First-principles data

Within RPBE ΔSCF on r2SCAN+rVV10 geometries, a surface Rh atom (bonded to 9 Rh, and to C of the adsorbate; level with the adsorbate-free surface's top heavy atom) beside intact adsorbed RuCp2 on bare Rh(111) (coverage 1.01 per nm²) (remark: its lab check passed, but had no case like this; partly dissociated, with a bond stretched by over 18%; at best metastable, as a reacted form is lower) is found to have a core-level Rh 3d5/2 binding energy (from the Fermi level, calibrated to one measured line) of 307.03 eV and a core-level Rh 3d5/2 binding-energy shift (relative to the substrate's own line) of -0.19 eV.